Calculated properties

We ran r²SCAN ΔSCF on a vacancy of O next to a vacancy of Si in alpha-quartz SiO2 (P3221) (charge 0, atom: O with 1 O at 1.49 Å and 1 Si at 1.70 Å, 1.3 Å from the defect) (remark: such values missed their lab check; the pair came apart as it relaxed; less sure, as charge may have moved towards the hole) and found that its EB(O 1s) − EB(O 1s, perfect crystal) is 1.00 eV and its final-state term of the O 1s CLS (referenced to the defect-free bulk) is -0.64 eV.